Simulation summary

formula & space group & system & functional & mean distance to the nearest neighbour [Å] & distance between the film's outermost nuclei [Å] & shortest distance between two atoms [Å] \\
\hline
(11-20) CoCuSn2 surface & P-6m2, hexagonal & 8.0 Å film & PBEsol & 2.515 & 6.307 & 2.351 \\